Q: What does vdW-DF2 give for a Sb atom occupying a Sn lattice site (site 1 of 2) in ordered Si0.5Ge0.25Sn0.25 (space group R3m, No. 160) (on 1 of 8 sublattice sites) (remark: doubtful: it includes the strain energy of another functional's geometry)?
A: The substitution energy is 0.76 eV.

Q: What does DFT-HSE06 give for the (10-10) surface of CoCuSn6 (space group R-3, No. 148) (5.3 Å thick film)?
A: The DOS within ~0.2 eV of E_F is 0.421 states/eV per atom.

Q: What does DFT (LDA) give for the (001) surface of Mo (space group Pm-3n) (5.6 Å film)?
A: The DOS within ~0.2 eV of E_F is 1.440 states/eV per atom.

Task: estimate the BLYP result for a Fe atom occupying an Au lattice site (4-fold site) in Ni3Au3Te8 (space group R-3m, No. 166) (on 1 of 6 sublattice sites).
Answer: DOS within ~0.4 eV of E_F 0.679 states/eV per atom, spin polarization P close to the Fermi level -3.39 %, net spin magnetisation per cell 1.886 μB and largest local spin magnetic moment μ_spin 2.639 μB

Q: What does r2SCAN+D3(BJ) give for PtPdSe4 (space group C2/m, No. 12)?
A: The calculated density is 7.676 g/cm3, the avg. NN distance r_NN is 2.505 angstrom, the lattice parameter a is 11.56 angstrom, the b lattice parameter is 3.685 angstrom, the lattice constant c is 6.382 angstrom and the β angle of the conventional unit cell is 100.7 deg.

Task: estimate the DFT-r2SCAN result for βII-Li2FeSiO4.
Answer: calculated largest E_g near the Fermi energy 1.633 eV and calculated highest occupied to lowest unoccupied eigenvalue gap 1.116 eV

Q: What does PET-OMAD-S+D3(BJ) (machine-learned potential) give for RbKScSbTe4 (space group P2/m, No. 10)?
A: The S-wave velocity of the polycrystalline material is 1.996 km/s and the θ_D from elastic constants is 207.6 K.

Q: What does DFT-r2SCAN give for RhPtCu6 (space group P4/mmm, No. 123)?
A: The lattice parameter a is 3.667 angstrom and the lattice constant c is 7.326 angstrom.

Q: What does DFT-HSE06 give for Sr2AlTe4 (space group P2_1/m, No. 11)?
A: The calculated E_gap is 0.00 eV.

Q: What does DFT-PBEsol give for a neutral interstitial O atom in Ti3Co (space group Cmcm, No. 63) (in the cobalt-rich limit, using a cell of 24 atoms)?
A: The ΔE_f is -3.59 eV.

Task: estimate the DFT (LDA) result for a Nb atom occupying a Hf lattice site in BaHfS3 (space group Cmmm, No. 65) (on 1 of 6 sublattice sites) (remark: doubtful: it includes the strain energy of another functional's geometry).
Answer: substitution energy 2.09 eV

Task: estimate the DFT-HSE06 result for the (001) surface of RhAs2 (space group P21/c) (5.6 Å film) (remark: doubtful).
Answer: WF 4.80 eV

Task: estimate the optPBE-vdW result for CuMn2GeO6 (space group R3, No. 146) (remark: doubtful: it includes the strain energy of another functional's geometry).
Answer: E_form -1.58 eV per atom

Task: estimate the DFT-r2SCAN result for a neutral vacancy on the Se sublattice in CsAuCdSe2 (space group C2/m, No. 12) (pure-element reservoirs, 30-atom supercell).
Answer: ΔE_f 1.96 eV

Q: What does r2SCAN+rVV10 give for AlInB8P6Sb4 (space group Pm)?
A: The onset energy of strong light absorption (abs. coeff. 10/μm) is 2.735 eV, the R at 589 nm is 32.18 %, the index of refraction at 589 nm is 3.618, the extinction coefficient at 589 nm is 0.107, the index of refraction at 193 nm is 1.785 and the extinction coefficient at 193 nm is 2.976.

Task: estimate the HSE06+D3(BJ) result for ordered W0.6Mo0.4S2 (space group Cm, No. 8).
Answer: calculated E_gap 1.47 eV